[DFT (r2SCAN)] Ba2Pt2Zn (#71): field gradient Vzz (Pt) = 30.2 ×10²¹ V/m², field gradient's asymmetry (Pt) = 0.78
[DFT (r2SCAN)] V12AuGa3 (Pmmm), 197Au Mössbauer spectrum: quadrupole splitting (Au) = 0.54 mm/s, field gradient Vzz (Au) = 4.56 ×10²¹ V/m², field gradient's asymmetry (Au) = 0.85
[hybrid DFT (HSE06)] Ta28.57O71.43 glass (at.%), interstitial Co (Co(i)) (remark: this method missed its lab check; a learned potential made the glass): standard deviation over sites of the vertical level above valence band (charge +3 to +2) = 0.18 eV, standard deviation over sites of the vertical level above valence band (charge +1 to +2) = 0.30 eV
[DFT (r2SCAN)] ThAu (#63): states at Fermi level with spin-orbit coupling = 0.77 per eV per atom
[DFT (r2SCAN)] IrPt2Sn4 (#166): field gradient Vzz (Ir) = -20.9 ×10²¹ V/m², field gradient's asymmetry (Ir) = 0.00, quadrupole coupling size (Ir) = 412 MHz, highest NQR line (Ir) = 206 MHz, field gradient Vzz (Pt) = -16.1 ×10²¹ V/m², field gradient's asymmetry (Pt) = 0.00
[DFT (r2SCAN)] PtCu4 (#87): field gradient Vzz (Pt) = 0.94 ×10²¹ V/m², field gradient's asymmetry (Pt) = 0.00
[r²SCAN+SOC] Ba8Bi4H2O (I4/mmm), electrons (remark: The undoped crystal's own electrons and holes change the coefficient by 10 μV/K or more up to 10¹⁸ per cm³ at 600 K and up to 10¹⁹ at 900 K, and the second set's often at heavier doping and lower temperature too. Those values, of which some even have their sign reversed, hang on the gap, and on giving electrons and holes the same relaxation time. r2SCAN usually makes a gap too narrow): highest power factor over relaxation time (300 K) = 4.9 ×10¹⁰ W/(m K² s), highest power factor over relaxation time (600 K) = 15 ×10¹⁰ W/(m K² s), highest power factor over relaxation time (900 K) = 27 ×10¹⁰ W/(m K² s)
[r²SCAN with HSE06 band edges] YSc2N3 (P-3m1), interstitial N (remark: further charges may be stable): transition level above valence band (+3/+2) = 0.18 eV, transition level below conduction band (+2/+1) = 0.50 eV, transition level below conduction band (+1/0) = 0.14 eV